Calculations on HfTeO5 [C2/c, monoclinic] with r²SCAN, without spin-orbit coupling, over all directions yield a mean electron mass of 0.57 m_e.

Calculations on SrSiN2 [P2_1/c, monoclinic] with HSE06 with spin-orbit coupling where it matters, over all directions yield a mean electron mass of 0.43 m_e.

Calculations on BeSiAsP [Cc, monoclinic] (carriers: electrons) with HSE06 with spin-orbit coupling where it matters, over all directions yield a mean electron mass of 0.35 m_e.

Calculations on Cu2MgSiSeS3 [Cm, monoclinic] with r²SCAN, without spin-orbit coupling, over all directions yield a mean electron mass of 0.28 m_e.

Calculations on ordered CdTe0.25Se0.75 [Pmm2, orthorhombic] with r²SCAN+rVV10, without spin-orbit coupling, over all directions yield a mean electron mass of 0.10 m_e.

With r²SCAN+rVV10, we obtain for paraelectric LiNbO3 [R-3c] a mean electron mass of 0.66 m_e.

With HSE06 with spin-orbit coupling where it matters, over all directions, we obtain for LaNb3O9 [C2/m, monoclinic] (carriers: electrons) a mean electron mass of 0.56 m_e.

With r2SCAN meta-GGA, we obtain for LaPS [Pnma, orthorhombic] a mean electron mass of 0.37 m_e.